Simulation summary

At the N12 level, orthorhombic FeCoSi (Pnma) ((010) plane strained biaxially by -1.2%) shows a DOS near E$_{F}$ (about ±0.4 eV) of 1.204 states/eV per atom, a spin polarization near E$_{F}$ of -10.46 % and a largest atomic spin magnetic moment of 0.398 μB.

According to PBEsol, orthorhombic RuCrSb$_{2}$ (Pmc2$_{1}$) (spin spiral with a rotation angle of 90°) has a DOS near E$_{F}$ (about ±0.4 eV) of 0.673 states/eV per atom and a largest atomic spin magnetic moment of 2.598 μB.

At the rSCAN level, trigonal Al$_{6}$N$_{4}$PAs (P3m1) (cell parameters taken from Ga$_{6}$N$_{4}$PAs) shows a DOS near E$_{F}$ (about ±0.4 eV) of 0.060 states/eV per atom.

According to LDA, Ag2 Be1 Sn1 Te4 (Fmm2, no. 42) has a DOS near E$_{F}$ (about ±0.4 eV) of 0.303 states/eV per atom.

At the r²SCAN level, rhombohedral TaSi$_{6}$CGe$_{6}$ (R3m) shows a DOS near E$_{F}$ (about ±0.4 eV) of 0.214 states/eV per atom.

According to rSCAN, TiMo3S2Te6 (P3m1) (at 1.5 GPa) has a DOS near E$_{F}$ (about ±0.4 eV) of 0.280 states/eV per atom.

At the r²SCAN level, tetragonal ScCrO$_{4}$ (I4$_{1}$/amd) (I41/amd symmetry prior to optimization) shows a DOS near E$_{F}$ (about ±0.4 eV) of 0.323 states/eV per atom, a spin polarization near E$_{F}$ of 99.81 % and a largest atomic spin magnetic moment of 1.025 μB.

At the TASK level, orthorhombic PuIn$_{2}$ (Cmmm) ((100) plane strained biaxially by +1.5%) (remark: not the ground state) shows a DOS near E$_{F}$ (about ±0.4 eV) of 1.445 states/eV per atom and a largest atomic spin magnetic moment of 5.625 μB.

According to r²SCAN+D3(BJ), monoclinic W$_{4}$Te$_{7}$S (Pm) ((001) plane strained biaxially by -1.5%) has a DOS near E$_{F}$ (about ±0.4 eV) of 0.215 states/eV per atom, a strain energy of 6.505 meV/atom and a mean in-plane stress σ$_{∥}$ (positive = tensile) of -2.936 GPa.

According to SCAN, tetragonal Ba$_{2}$TlSbO$_{6}$ (P4/mmm) (P4/mmm atomic arrangement with 67% mixed pairs) has a DOS near E$_{F}$ (about ±0.4 eV) of 0.081 states/eV per atom.

At the PBEsol level, triclinic Ni$_{10}$SeS$_{7}$ (P1) shows a DOS near E$_{F}$ (about ±0.4 eV) of 0.565 states/eV per atom.

According to PBEsol, orthorhombic Fe$_{3}$Pt$_{2}$PdNi$_{6}$ (Pmm2) has a DOS near E$_{F}$ (about ±0.4 eV) of 0.939 states/eV per atom, a spin polarization near E$_{F}$ of -56.86 % and a largest atomic spin magnetic moment of 3.016 μB.